With PBE, we obtain for WMoO6 (P4cc) (at 7.5 GPa) a calculated band gap of 0.99 eV.
With r²SCAN, we obtain for ordered In0.5Al0.5As (P-6m2) a calculated band gap of 0.00 eV.